DFT-HSE06 gives an interstitial Na atom next to Au at a substitutional site in diamond cubic silicon (charge -1, spin 1/2, about C1 symmetry, nucleus: Si with 4 Si at 2.33 to 2.36 Å, 5.94 Å from the atom with the most spin) (remark: the isotropic part lacks core polarization) an isotropic ²⁹Si hyperfine coupling a of -22.6 MHz and an axial ²⁹Si hyperfine coupling b (A∥ = a + 2b) of -3.55 MHz. DD-PBE0 on HSE06 geometries gives interstitial Si in 3C-SiC (space group F-43m) (3C polytype, charge +3, spin 1/2, about C3v symmetry, nucleus: Si with 4 C at 1.82 to 1.83 Å and 6 Si at 2.38 to 2.40 Å, part of the defect and with the most spin) (remark: the cell is far too small for this state; the isotropic part lacks core polarization) an isotropic ²⁹Si hyperfine coupling a of -2.34 MHz and an axial ²⁹Si hyperfine coupling b (A∥ = a + 2b) of -2.28 MHz.